At the MACE-MPA-0 (machine-learned potential) level, Y5HfN6 in C2/m shows a lowest zone-centre optic mode frequency (negative when imaginary) of 113.6 cm^-1. At the WC level, PtGe4 in P3121 shows a DOS near E$_{F}$ (about ±0.4 eV) of 0.270 states/eV per atom. At the r2SCAN level, monoclinic Tl$_{2}$Cu$_{2}$ZrSe$_{4}$ in C2/m (biaxially strained by +0.5% in the (001) plane) shows a mean atomic volume of 23.8 Å³/atom. At the r2SCAN level, monoclinic In$_{3}$NAsSb in Cm (ordered Cm structure with 56% unlike-atom pairs) shows a mean atomic volume of 25.5 Å³/atom.